Simulation summary

| Compound | Case | Theory | Remark | Fourth-lowest split CBM level, shift on doping [eV] | Percentage spectral weight of the fourth-lowest split CBM level [%] |
|---|---|---|---|---|---|
| Cl-doped 2H-WS$_2$ (P63/mmc) with 2.08% of S sites substituted (7.7×10²⁰ cm⁻³) | bulk vdW solid, neutral dopant array, undoped-host lattice parameters from r2SCAN+rVV10, site point group 3m, SOC off | r2SCAN on r2SCAN+rVV10 geometries | not checked against measurements; another form is close in energy, and other methods may prefer it | 0.008 | 22 |